* orthorhombic GaNbTi2 [Cmcm]: DFT-r2SCAN states at the Fermi level per eV per atom of its element (Ti 3d) 0.94, states at the Fermi level per eV per atom of its element (Nb 4d) 0.71, states at the Fermi level per eV per atom of its element (Ga 4s) 0.014, states at the Fermi level per eV per atom of its element (Ga 4p) 0.31
* tetragonal Ga4Ir3MnCa2 [P-4m2]: DFT-r2SCAN magnetic moment 0.00 μB per atom
* HfS2 [R-3m]: r2SCAN+rVV10 bulk modulus 38 GPa; vs lab value: HfS2 (P-3m1): bulk modulus = 31.9 GPa
* tetragonal Ga2Rh5Ti [I4/mmm]: DFT-r2SCAN mean Bader basin volume (Ti) 9.2 Å³, mean Bader basin volume (Rh) 16.0 Å³, mean Bader basin volume (Ga) 10.5 Å³
* ThZn4Ga3 [P4/mmm]: DFT-r2SCAN colour CIELAB (L*) 80, colour CIELAB (a*) -1, colour CIELAB (b*) -5, colour CIELAB (C*) 5
* triclinic K3ReO2C4N4 [P-1]: r2SCAN + spin-orbit coupling valence spin splitting 0.00 meV, valence spin splitting coefficient α 0.00 eV Å, conduction spin splitting 0.00 meV, conduction spin splitting coefficient α 0.00 eV Å
* orthorhombic Au3Cr [Pmmn]: DFT-r2SCAN field gradient Vzz (Cr) 0.26 ×10²¹ V/m², field gradient's asymmetry (Cr) 0.65, quadrupole coupling size (Cr) 0.925 MHz, highest NQR line (Cr) 0.495 MHz
* rhombohedral Pu3Li4AsS8 [R-3m]: DFT-r2SCAN electrons per atom (filled shells, S 3p) 4.7, band centre from the valence band top (filled shells, S 3p) -3.10 eV
* chalcopyrite AgInSe2 [I-42d]: r2SCAN+rVV10 shifted to the HSE06 gap calculated onset above band gap 0.10 eV, onset of direct absorption at 10 per μm 2.28 eV, direct absorption at 589 nm 8.4 per μm, efficiency of an ideal solar cell 0.5 μm thick by direct absorption 28.1 %
* hexagonal K3SiNO3F6 [P63/mmc]: DFT-r2SCAN elastic constant (C11) 54.1 GPa, elastic constant (C12) 21.3 GPa, elastic constant (C13) 10.1 GPa, elastic constant (C33) 46.5 GPa, elastic constant (C44) 9.9 GPa
* Li3MnNp3Se8 [R-3m]: DFT-r2SCAN electrons per atom (filled shells, Mn 3d) 5.3, band centre from the Fermi level (filled shells, Mn 3d) -3.35 eV, electrons per atom (filled shells, Np 6d) 2.1, electrons per atom (filled shells, Np 5f) 4.1, band centre from the Fermi level (filled shells, Np 5f) -0.89 eV, electrons per atom (filled shells, Se 4p) 4.7
* trigonal Na2RuO6H6 [P-3]: r2SCAN+rVV10 energy above hull 11 meV/atom, cohesive energy 3.95 eV/atom, density 3.14 g/cm³